Calculated properties

When C at the Σ13 symmetric tilt grain boundary of fcc Cu with boundary plane (510) and tilt axis [001] (0.98 nm² per solute atom) is calculated with RPBE (remark: the same calculation in r2SCAN missed its lab check), the segregation energy from an interstitial site in bulk Cu (negative if bound) (most stable site) is -0.75 eV.